When YBiO4 [P2/c] is calculated with DFT (r2SCAN), the elongation ratio of the Wulff shape is 1.16, the Wulff shape flatness is 1.03, the percentage of total facet area from the dominant form in the equilibrium morphology is 39 %, the surface energy weighted by Wulff facet area fractions is 0.98 J m⁻², the formation energy of a 5 nm nanoparticle is -2.102 eV atom⁻¹ and the equilibrium crystal shape (ECS) sphericity Ψ is 0.91.

When LiTaTeO6 [R3, rhombohedral] is calculated with DFT (r2SCAN) (remark: with most of the surface rearranged), the elongation ratio of the Wulff shape is 1 and the Wulff shape flatness is 1.03.

We ran r2SCAN+rVV10 on Sr4In2N [I41/amd] and found that its elongation ratio of the Wulff shape is 1.13, its Wulff shape flatness is 1, its percentage of total facet area from the dominant form in the equilibrium morphology is 30 %, its surface energy weighted by Wulff facet area fractions is 0.749 J m⁻², its formation energy of a 5 nm nanoparticle is -0.497 eV atom⁻¹ and its equilibrium crystal shape (ECS) sphericity Ψ is 0.96.

When Mg2ZrTl [P4/mmm] is calculated with DFT (r2SCAN), the elongation ratio of the Wulff shape is 1, the Wulff shape flatness is 1.1, the surface energy weighted by Wulff facet area fractions is 1.24 J m⁻², the formation energy of a 5 nm nanoparticle is 0.062 eV atom⁻¹ and the equilibrium crystal shape (ECS) sphericity Ψ is 0.95.

We ran r2SCAN+rVV10 on La2PbHO [I-4m2] and found that its elongation ratio of the Wulff shape is 1, its Wulff shape flatness is 1.004, its percentage of total facet area from the dominant form in the equilibrium morphology is 60 %, its surface energy weighted by Wulff facet area fractions is 0.98 J m⁻², its formation energy of a 5 nm nanoparticle is -1.661 eV atom⁻¹ and its equilibrium crystal shape (ECS) sphericity Ψ is 0.93.

We ran r2SCAN+rVV10 on Cu2MgSiSe4 [I-42m, tetragonal] and found that its elongation ratio of the Wulff shape is 1, its Wulff shape flatness is 1.32, its surface energy weighted by Wulff facet area fractions is 0.61 J m⁻², its formation energy of a 5 nm nanoparticle is -0.521 eV atom⁻¹, its equilibrium crystal shape (ECS) sphericity Ψ is 0.94 and its contribution of {001} to the surface area of the equilibrium crystal shape (ECS) is 22.5 %.

When Y4HfN4 [R-3m] is calculated with DFT (r2SCAN), the elongation ratio of the Wulff shape is 1, the Wulff shape flatness is 1.121, the percentage of total facet area from the dominant form in the equilibrium morphology is 74 %, the surface energy weighted by Wulff facet area fractions is 1.12 J m⁻², the formation energy of a 5 nm nanoparticle is -1.547 eV atom⁻¹ and the equilibrium crystal shape (ECS) sphericity Ψ is 0.85.

We ran r2SCAN+rVV10 on Ir3Se8 [R-3, rhombohedral] and found that its elongation ratio of the Wulff shape is 1.05, its Wulff shape flatness is 1, its percentage of total facet area from the dominant form in the equilibrium morphology is 18 %, its surface energy weighted by Wulff facet area fractions is 0.993 J m⁻², its formation energy of a 5 nm nanoparticle is -0.216 eV atom⁻¹ and its equilibrium crystal shape (ECS) sphericity Ψ is 0.97.

We ran DFT (r2SCAN) on Zr4PbC2 [Cmcm] and found that its elongation ratio of the Wulff shape is 1.04, its Wulff shape flatness is 1.001, its percentage of total facet area from the dominant form in the equilibrium morphology is 48 %, its surface energy weighted by Wulff facet area fractions is 1.58 J m⁻², its formation energy of a 5 nm nanoparticle is -0.467 eV atom⁻¹ and its equilibrium crystal shape (ECS) sphericity Ψ is 0.90.

When CeRhGa3 [Cmcm, orthorhombic] is calculated with DFT (r2SCAN), the elongation ratio of the Wulff shape is 1.09, the Wulff shape flatness is 1.037, the percentage of total facet area from the dominant form in the equilibrium morphology is 42 %, the surface energy weighted by Wulff facet area fractions is 1.17 J m⁻², the formation energy of a 5 nm nanoparticle is -0.605 eV atom⁻¹ and the equilibrium crystal shape (ECS) sphericity Ψ is 0.92.

When Y6GaTe3Se2 [C2/m, monoclinic] is calculated with r2SCAN+rVV10, the elongation ratio of the Wulff shape is 1.04, the Wulff shape flatness is 1.01, the percentage of total facet area from the dominant form in the equilibrium morphology is 62 %, the surface energy weighted by Wulff facet area fractions is 0.757 J m⁻², the formation energy of a 5 nm nanoparticle is -1.475 eV atom⁻¹ and the equilibrium crystal shape (ECS) sphericity Ψ is 0.83.

When SrZnGe2 [Cmcm, orthorhombic] is calculated with r2SCAN+rVV10, the elongation ratio of the Wulff shape is 1.25, the Wulff shape flatness is 1.012, the percentage of total facet area from the dominant form in the equilibrium morphology is 40 %, the surface energy weighted by Wulff facet area fractions is 0.85 J m⁻², the formation energy of a 5 nm nanoparticle is -0.329 eV atom⁻¹ and the equilibrium crystal shape (ECS) sphericity Ψ is 0.95.